{"compound": "gaseous WO2(OtBu)2", "system": "name: bis(tert-butoxo)dioxotungsten", "method": "PBE0-D3(BJ)//ωB97X-D3(BJ)", "remark": "not checked against measurements; an electronic state is unsure", "ionisation energy (vertical) [eV]": 9.94}
{"compound": "α-cristobalite SiO2(101) with 4.9 single silanols per nm²", "system": "band of the antisymmetric C-H stretch of CH3 bonded to N (the lower in wavenumber of 2 such; 6 modes per cell) at the reacting site after the step Ge-O-H* + Hf(NMe2)4 → Ge-O-Hf(NMe2)3* + HNMe2 (earlier: GeCl4 binds at O-H and loses Cl as HCl, then H2O replaces the grafted group's Cl with OH, releasing HCl (three times)), 1.6 nm² cell", "method": "r2SCAN+rVV10", "remark": "such values missed their lab check in r2SCAN+rVV10; the product may have lower forms", "intensity-weighted average harmonic wavenumber [cm⁻¹]": 2975, "0→1 transition wavenumber (Morse oscillator estimate) [cm⁻¹]": 2845, "harmonic vibrational frequency upon H-to-D isotopic substitution [cm⁻¹]": 2203}
{"compound": "SrF₂", "space_group": "Fm-3m", "system": "fluorite lattice, pulled along [100], free to deform laterally and in shear", "method": "r2SCAN", "remark": "past the first instability in r2SCAN", "smallest fluorine–fluorine separation at maximum stress between atoms that were neighbours at zero strain [Å]": 2.86, "longest F–F bond length at peak stress (bonds as defined in the unstrained crystal) [Å]": 4.34, "minimum Sr–F distance at maximum stress among atoms that are neighbors in the unstrained crystal [Å]": 2.97, "maximum Sr–F bond length at peak stress (bonds as defined in the unstrained crystal) [Å]": 2.97}
{"compound": "amorphous In-Ga-Zn-O (In:Ga:Zn = 2:1:3)", "system": "O atom (bonded to 1 In and 3 Zn; 2.78 Å from the defect) at interstitial H (charge -1; as a hydroxyl; nearest metals Zn at 2.3 Å, Zn at 2.4 Å, Ga at 2.7 Å, Zn at 2.9 Å and Ga at 3.0 Å)", "method": "LAK on r2SCAN geometries", "remark": "such values missed their lab check; a learned potential made the glass; it may ionize in a larger cell; metals trap two of the electrons, and in HSE06 such forms are almost never as stable as charge +1", "C_Q(¹⁷O) [MHz]": 2.36}
{"compound": "reaction Zr(C2H5)CpCl2* → ZrCpCl2* + C2H5* on Al-terminated D023-ZrAl3(110)", "method": "harmonic transition-state theory on optB88-vdW//rev-vdW-DF2", "remark": "the same calculation in rev-vdW-DF2 missed its lab check on barriers", "log₁₀(k_−1/s⁻¹), reverse step, per site with θ = 1 for each reacting adsorbate, T = 300 °C": 6.8}
{"compound": "a-InZnO (In:Zn = 5:1)", "system": "O atom (bonded to 4 In; 3.33 Å from the defect) at an O vacancy (charge 0; the missing O was bonded to 3 In; nearest metals In at 1.7 Å, In at 1.8 Å, In at 2.1 Å, In at 3.5 Å and In at 3.8 Å)", "method": "r2SCAN", "remark": "not checked against measurements; a learned potential made the glass; it may ionize in a larger cell; with the core hole its sign may differ", "O 1s BE shift (initial state only) vs. mean O BE of the defect-free film [eV]": 0.17, "defect-induced initial-state shift in the O 1s binding energy of the same atom [eV]": 0.20}
{"compound": "perovskite compound KTaO₃", "system": "(110) film at +2% biaxial strain, space group Cmm2", "method": "LDA", "remark": "not checked against measurements", "E(strained) − E(stress-free) [meV per formula unit]": 56.8, "average biaxial stress (+ tensile, − compressive) [GPa]": 6.6}
{"compound": "fluorinated anatase TiO2(101), with 5.2 terminal F and 5.2 bridging F per nm², after replacing 5.2 O per nm² by 2 F each", "system": "reaction O(surface) + F2(g) → 2 F(surface) + 1/2 O2(g), 1.16 nm² cell", "method": "r2SCAN+rVV10", "remark": "not checked against measurements; a rebuilt layer, which a real surface needn't reach", "average reaction energy from zero to this coverage [eV]": -4.03}
{"compound": "Hf", "space_group": "P6₃/mmc", "system": "tensile loading in the [2-1-10] direction, uniaxial stress state", "method": "r2SCAN", "stiffness of the softest long-wavelength acoustic mode at a tensile strain of 6.2% [GPa]": 20.6}
{"compound": "diamond cubic Si", "space_group": "Fd-3m", "system": "Te on Si's site next to Zn on Si's site, charge +1, spin 1/2, about Cs symmetry, nucleus: Si with 4 Si at 2.35 to 2.36 Å, 3.78 Å from the atom with the most spin, mean of 2 alike", "method": "PBEsol on HSE06 geometries", "remark": "probably depends on the cell's size; the isotropic part lacks core polarization", "isotropic ²⁹Si hyperfine parameter A_iso [MHz]": -2.67, "²⁹Si anisotropic hyperfine parameter b (with A∥ = a + 2b) [MHz]": -1.81}
{"compound": "bare AlN(10-10) surface", "system": "C atom (bonded to 3 H and C; one of 4 alike) of intact adsorbed Hf(NEtMe)4, surface coverage 0.59 nm⁻²", "method": "HSE06 ΔSCF on r2SCAN+rVV10 geometries", "remark": "its lab check passed, but had no case like this; partly dissociated, with a bond stretched by over 18%; at best metastable, as a reacted form is lower", "C 1s BE (vs. E_vac of the adsorbate-free surface, one-point calibration to experiment) [eV]": 289.86}
{"compound": "GaMe3 adsorbed on Ge(111), with one Cl on each top Ge atom", "system": "0.80 intact molecules per nm²", "method": "HSE06-D3//r2SCAN+rVV10", "remark": "not checked against measurements", "binding energy to the surface (negative if bound) [eV]": -0.41}